According to r2SCAN meta-GGA, Zr5Li2N7 [C2/m] has an atomic volume of 12 Å^3/atom.
According to r²SCAN+rVV10, In3Se4 [P1] has a B0 of 31 GPa.
At the HSE06, on the structure from r²SCAN+U, of the electrons alone, at long wavelengths level, TiFe2O5 [Cmc2_1] shows a Δn of 0.069 and an index of refraction (n) of 2.271. In experiments on TiFe2O5 (pseudobrookite, Cmcm), the refractive index is 2.39 (at 589 nm).
At the r²SCAN, with HSE06's ε∞ level, NdGd3Ge4O14 [R-3m] shows a static dielectric constant ε0 of 18.
According to Boltzmann transport at a constant relaxation time (r²SCAN's bands fitted to HSE06's, with spin-orbit coupling), TlGaTeS [Fmmm] (temperature: 900, bands: hse06, doping: 19) has a thermopower at n = 10¹⁹ cm⁻³ and T = 900 K within the constant scattering time approximation of -345 uV/K, a conductivity effective mass m*c for 10¹⁹ cm⁻³ n-type doping at 900 K of 0.43 mₑ, a Fermi surface complexity factor at an electron concentration of 10¹⁹ cm⁻³ and 900 K of 1.7, a (S²σ)_max for electron doping (CRTA, τ = 10 fs, T = 900 K) of 26.7 μW/(cm K²), a maximum n-type power factor along the best axis at 900 K (τ = 10 fs) of 49.1 μW/(cm K²) and a thermoelectric power factor (PF) anisotropy ratio, best/worst axis, with electron doping optimized for the best axis (T = 900 K) of 7.5.
According to r²SCAN, over all directions, ordered Sn0.5Ge0.5S [Pmn2_1] has an effective mass of electrons of 0.30 mₑ.
At the r2SCAN meta-GGA level, Sr3TeO6 [P21/c] (temperature: 300) shows a r2SCAN BTE lattice thermal conductivity along c at room temperature of 2.34 W/(m·K).
According to r2SCAN meta-GGA, Rb2MgGeTe4 [C2] has a r2SCAN electronic dielectric constant of 5.30.